* polar Pca2_1 Hf0.5Zr0.5O2(001) slab between the (110) faces of two molybdenum electrodes shorted together, 8 cation planes thick, ordered alloy, bcc Mo strained to fit the film, abrupt single-domain model, polarization counted from cubic fluorite, with Sc in place of all the outermost cations and 1/2 O removed for each outermost cation at its top interface, polarized away from the top interface, at the interface that the polarization points toward: r2SCAN+rVV10 (remark: not checked against measurements; the film reconstructed here) N_contacts/A for Zr(film)–Mo(electrode) 13.9 per nm², minimum d(Zr–Mo) across the interface (film Zr, electrode Mo) 2.81 Å, average Zr–Mo contact length (Zr in the film, Mo in the electrode) 3.20 Å